Computed values

formula	space group	case	method	remark	result
Fe5 Mn2	R-3m	under uniaxial strain of +4.5% in the [0001] direction	MACE-MPA-0 (machine-learned potential)	-	energy difference ΔE with respect to the unstrained lattice 13.23 meV per atom; applied uniaxial stress (σ > 0 for tension) 8.357 GPa
Hg1 Se4 Te1 Zn4	Imm2	-2.4% equibiaxial strain in (001)	PET-OMAD-S (machine-learned potential)	-	energy difference ΔE with respect to the unstrained lattice 5.719 meV per atom; average of the two in-plane principal stresses (tension taken as positive) -1.588 GPa
Ba1 Cu2 O5 Y1	P4/mmm	-1.5% equibiaxial strain in (001)	PBE	doubtful	energy difference ΔE with respect to the unstrained lattice 6.170 meV per atom
Cd6 S3 Se2 Te1	P3m1	(0001) in-plane biaxial strain of +1.5%, no out-of-plane cell relaxation	SevenNet-l3i5 (machine-learned potential)	-	energy difference ΔE with respect to the unstrained lattice 4.077 meV per atom; average of the two in-plane principal stresses (tension taken as positive) 1.456 GPa
Cr1 Cu1 O2	C2/m	+0.5% equibiaxial strain in (001)	PET-OMat-S (machine-learned potential)	doubtful	energy difference ΔE with respect to the unstrained lattice 0.388 meV per atom; average of the two in-plane principal stresses (tension taken as positive) 1.085 GPa
Li1 N1 Ru1	P6$_{3}$mc	(0001) in-plane biaxial strain of +2.4%, no out-of-plane cell relaxation	PBEsol	-	energy difference ΔE with respect to the unstrained lattice 20.54 meV per atom; average of the two in-plane principal stresses (tension taken as positive) 10.72 GPa
Al1 B1 N2	P-4m2	-1.5% equibiaxial strain in (001)	PET-OMAD-S (machine-learned potential)	-	energy difference ΔE with respect to the unstrained lattice 5.627 meV per atom; average of the two in-plane principal stresses (tension taken as positive) -7.703 GPa
Ag3Cu3Al2	R-3m	-3.6% biaxial strain in the (0001) plane	PBEsol	-	energy difference ΔE with respect to the unstrained lattice 31.38 meV per atom; average of the two in-plane principal stresses (tension taken as positive) -10.24 GPa
In2GaN3	P-3m1	+1.5% biaxial strain in the (10-10) plane	GFN1-xTB (tight binding)	-	energy difference ΔE with respect to the unstrained lattice 3.730 meV per atom; average of the two in-plane principal stresses (tension taken as positive) 2.991 GPa
Co4GeSi3	R3	+2.4% shear strain between [0001] and [11-20]	PBEsol	-	energy difference ΔE with respect to the unstrained lattice 2.227 meV per atom; σ$_{shear}$ 2.730 GPa
O9 Pb3 Ti1 Zr2	Cm	uniaxially strained by +2.25% along [001], zero transverse strain	CHGNet 0.3.0+D3(BJ) (machine-learned potential)	-	energy difference ΔE with respect to the unstrained lattice 3.924 meV per atom; applied uniaxial stress (σ > 0 for tension) 3.843 GPa
Ba2 O6 Ti1 Zr1	P4/mmm	under uniaxial strain of +0.8% in the [110] direction	PBEsol	-	energy difference ΔE with respect to the unstrained lattice 0.618 meV per atom; applied uniaxial stress (σ > 0 for tension) 2.028 GPa
wurtzite BN	-	under uniaxial strain of +1.5% in the [0001] direction	PBE	-	energy difference ΔE with respect to the unstrained lattice 4.038 meV per atom; applied uniaxial stress (σ > 0 for tension) 14.15 GPa
NaLi2Bi3S6	C2/m	+3% biaxial strain in the (010) plane	PBE+D4	-	energy difference ΔE with respect to the unstrained lattice 10.54 meV per atom; average of the two in-plane principal stresses (tension taken as positive) 2.427 GPa
Ge3 Se2 Sn2 Te3	Cm	+3% equibiaxial strain in (001)	PET-OMAD-S (machine-learned potential)	-	energy difference ΔE with respect to the unstrained lattice 10.37 meV per atom; average of the two in-plane principal stresses (tension taken as positive) 1.972 GPa
MgO	Fm-3m	+3% biaxial strain in the (001) plane, other dimensions held	CHGNet 0.3.0 (machine-learned potential)	-	energy difference ΔE with respect to the unstrained lattice 15.47 meV per atom; average of the two in-plane principal stresses (tension taken as positive) 8.142 GPa
19H-SiC	P3m1	+2% biaxial strain in the (10-10) plane, other dimensions held	PET-OMat-S+D3(BJ) (machine-learned potential)	-	energy difference ΔE with respect to the unstrained lattice 14.24 meV per atom; average of the two in-plane principal stresses (tension taken as positive) 10.62 GPa
Fe2 Ni1 Pt1	Cmmm	-2% equibiaxial strain in (010)	EAM (force field)	-	energy difference ΔE with respect to the unstrained lattice 3.780 meV per atom; average of the two in-plane principal stresses (tension taken as positive) -2.738 GPa
alpha-quartz-type GaAsO4	P3121	+0.8% biaxial strain in the (10-10) plane	PET-MAD-S 1.6 (machine-learned potential)	-	energy difference ΔE with respect to the unstrained lattice 0.412 meV per atom; average of the two in-plane principal stresses (tension taken as positive) 0.619 GPa
Bi1 O4 Ta1	I4$_{1}$/amd	under uniaxial strain of -3% in the [001] direction	PBEsol	-	energy difference ΔE with respect to the unstrained lattice 9.065 meV per atom; applied uniaxial stress (σ > 0 for tension) -6.221 GPa
hexagonal CdS	-	+2% equibiaxial strain in (0001)	MACE-MPA-0 (machine-learned potential)	-	energy difference ΔE with respect to the unstrained lattice 5.565 meV per atom; average of the two in-plane principal stresses (tension taken as positive) 1.658 GPa
Ge1 O8 Sn3	Pmmm	[001], [010] shear strain component = +2.25%	rigid-ion Morse (force field)	-	energy difference ΔE with respect to the unstrained lattice 1.236 meV per atom; σ$_{shear}$ 1.556 GPa
Bi2 Sb4 Se2 Te7	Cm	(100) in-plane biaxial strain of +3%, no out-of-plane cell relaxation	PET-MAD-S 1.6+D3(BJ) (machine-learned potential)	-	energy difference ΔE with respect to the unstrained lattice 10.96 meV per atom; average of the two in-plane principal stresses (tension taken as positive) 1.585 GPa
Ga1 In3 N4	P3m1	uniaxially strained by +1.6% along [0001], zero transverse strain	PBE	-	energy difference ΔE with respect to the unstrained lattice 2.741 meV per atom; applied uniaxial stress (σ > 0 for tension) 3.833 GPa
CoNiC2O6	R-3	+1.6% biaxial strain in the (10-10) plane, other dimensions held	PET-OMat-S (machine-learned potential)	-	energy difference ΔE with respect to the unstrained lattice 4.058 meV per atom; average of the two in-plane principal stresses (tension taken as positive) 4.100 GPa
As4 In5 P1	I-4	+1% equibiaxial strain in (001)	GFN1-xTB (tight binding)	-	energy difference ΔE with respect to the unstrained lattice 0.844 meV per atom; average of the two in-plane principal stresses (tension taken as positive) 0.491 GPa
Co5Pd	P-3m1	-2.4% uniaxial strain along [1-100]	MACE-MPA-0 (machine-learned potential)	-	energy difference ΔE with respect to the unstrained lattice 4.899 meV per atom; applied uniaxial stress (σ > 0 for tension) -5.435 GPa
La1 O6 Rb1 Sr1 Te1	F-43m	+0.8% equibiaxial strain in (111)	PET-OMAD-S (machine-learned potential)	doubtful: the cells may differ in a second way, such as a distortion that only some of them made, so their differences needn't come from the stated change	energy difference ΔE with respect to the unstrained lattice -10.24 meV per atom; average of the two in-plane principal stresses (tension taken as positive) -0.510 GPa
alpha-Sn$_{2}$P$_{2}$O$_{7}$	P2$_{1}$/c	+1.5% equibiaxial strain in (001)	PBEsol	-	energy difference ΔE with respect to the unstrained lattice 1.147 meV per atom; average of the two in-plane principal stresses (tension taken as positive) 1.170 GPa
Al1 N2 Sc1	C2/m	+1.6% equibiaxial strain in (010)	PBEsol	-	energy difference ΔE with respect to the unstrained lattice 7.932 meV per atom; average of the two in-plane principal stresses (tension taken as positive) 7.903 GPa
Ti3NbN4	P4/mmm	-1.2% uniaxial strain along [110]	GFN1-xTB (tight binding)	-	energy difference ΔE with respect to the unstrained lattice 1.230 meV per atom; applied uniaxial stress (σ > 0 for tension) -4.222 GPa
Al3 As4 In1	Cm	under uniaxial strain of +1% in the [001] direction	SevenNet-l3i5+D3(BJ) (machine-learned potential)	-	energy difference ΔE with respect to the unstrained lattice 0.592 meV per atom; applied uniaxial stress (σ > 0 for tension) 0.781 GPa